ZrPdAuTl (F$\bar{4}$3m) by SevenNet-0 (machine-learned potential) => enthalpy of formation -0.36 eV per atom
NbW2Re4 (I4mm) by PET-OMat-S (machine-learned potential) => enthalpy of formation 0.09 eV per atom
Zn$_{4}$GeSTe$_{4}$ (I4mm) by HSE06 (remark: doubtful: it includes the strain energy of another functional's geometry) => enthalpy of formation -0.27 eV per atom
Y$_{2}$HfZrZn$_{12}$ (P$\bar{6}$m2) by rSCAN (remark: doubtful: it includes the strain energy of another functional's geometry) => enthalpy of formation -0.29 eV per atom
TiSiC$_{2}$ (P$\bar{4}$m2) by PET-MAD-S 1.6 (machine-learned potential) => enthalpy of formation -0.21 eV per atom
BiSbTe$_{3}$ (C2/m) by mBEEF (remark: doubtful: it includes the strain energy of another functional's geometry) => enthalpy of formation -0.09 eV per atom
Pd3Si4 (R-3m) by PET-MAD-S 1.6 (machine-learned potential) => enthalpy of formation -0.29 eV per atom
SrMgIn2Ga2 (P-3m1) by PET-OMat-S (machine-learned potential) => enthalpy of formation -0.27 eV per atom
ZrNiGe4 (P4/mmm) by LDA (remark: doubtful: it includes the strain energy of another functional's geometry) => enthalpy of formation -0.32 eV per atom
In2Ga2Te3Se3 (Cm) by r²SCAN (remark: doubtful: it includes the strain energy of another functional's geometry) => enthalpy of formation -0.52 eV per atom
Zr$_{3}$TiNb$_{2}$Ge$_{4}$ (Amm2) by PBEsol => enthalpy of formation -0.79 eV per atom
Y$_{5}$HfN$_{6}$ (C2/m) by MACE-MPA-0 (machine-learned potential) => enthalpy of formation -1.79 eV per atom
AuInSn$_{4}$ (I$\bar{4}$m2) by WC (remark: doubtful: it includes the strain energy of another functional's geometry) => enthalpy of formation 0.00 eV per atom
ZrNb2Si2C5 (P3m1), P3m1 order with 30% unlike pairs by r²SCAN => enthalpy of formation -0.09 eV per atom
Ti$_{2}$Ag$_{2}$ZnF$_{14}$ (C2/m) by HSE06 => enthalpy of formation -2.57 eV per atom
Pb$_{4}$MgS$_{2}$Se$_{3}$ (R$\bar{3}$m) by r²SCAN => enthalpy of formation -0.82 eV per atom
Ge$_{5}$SSe$_{3}$Te (I4mm) by MACE-MPA-0 (machine-learned potential) => enthalpy of formation -0.18 eV per atom
Sr4TeSe3 (I4/mmm) by MS0 (remark: doubtful: it includes the strain energy of another functional's geometry) => enthalpy of formation -2.12 eV per atom
TaB$_{3}$ (R$\bar{3}$m) by r²SCAN => enthalpy of formation -0.50 eV per atom
CdSnSTe (R3m) by AM05 (remark: doubtful: it includes the strain energy of another functional's geometry) => enthalpy of formation -0.31 eV per atom
RbKAg$_{2}$Te$_{2}$ (P$\bar{3}$m1) by HSE06 => enthalpy of formation -0.78 eV per atom
YAgSi (P$\bar{6}$2m) by MACE-MPA-0 (machine-learned potential) => enthalpy of formation -0.61 eV per atom
Mn3AuN (P-4m2) by OFR2 (remark: doubtful: it includes the strain energy of another functional's geometry) => enthalpy of formation -0.37 eV per atom
AgCu$_{3}$Au$_{3}$ (I4mm) by HSE06 => enthalpy of formation -0.03 eV per atom